{"formula": "amorphous InGaZnO4 surface with OH at an areal density of 6.9 nm⁻²", "case": "Br atom (in Br2HOSn; bonded to Sn; one of 2 alike) of the adsorbed product of the step O-SnBr3* + H2O → O-SnBr2(OH)* + HBr (earlier: SnBr4 binds at O-H and loses Br as HBr), surface coverage 0.86 nm⁻²", "xc": "r2SCAN ΔSCF on r2SCAN+rVV10 geometries", "remark": "its lab check passed, but had no case like this; one small patch, and a learned potential made the glass; the surface is metastable, as it has a lower form; the product may have lower forms", "Br 3d5/2 binding energy (referenced to the vacuum level of the adsorbate-free surface, calibrated to one measured line) [eV]": 73.78}
{"formula": "bare (111)-oriented copper surface", "case": "Br atom (bonded to 3 Cu of the surface; one of 3 alike) of reacted SbBr3 (split into Sb (on Cu) and 3 × Br (on Cu)), surface coverage 1.14 nm⁻²", "xc": "r2SCAN ΔSCF on r2SCAN+rVV10 geometries", "remark": "its lab check passed, but had no case like this; other products may be lower", "Br 3d5/2 core-level binding energy (CLBE, Fermi-level reference, aligned to one measured peak) [eV]": 68.67}
{"formula": "pristine anatase TiO2(101)", "case": "Br atom (bonded to H, and to Ti of the surface) of intact adsorbed HBr, surface coverage 0.86 nm⁻²", "xc": "r2SCAN ΔSCF on r2SCAN+rVV10 geometries", "remark": "its lab check passed, but had no case like this; at best metastable, as a reacted form is lower", "Br 3d5/2 binding energy (referenced to the vacuum level of the adsorbate-free surface, calibrated to one measured line) [eV]": 76.78}